r2SCAN+rVV10 with HSE06 band edges run on AlSb (110) [F4̄3m]/LaGaO₃ (001) [Pnma] interface finished: valence band offset E_v(AlSb) − E_v(LaGaO₃) = 3.16 eV, conduction band offset E_c(AlSb) − E_c(LaGaO₃) = -0.785 eV
r2SCAN+rVV10 run on 1L-SnS on a Sb (0001) electrode finished: unrelaxed work of separation W_sep = 0.338 J m⁻², vertical distance between the monolayer and the surface = 3.19 Å, contact work function = 4.25 eV, E_vac(with sheet) − E_vac(without sheet) = -0.0890 eV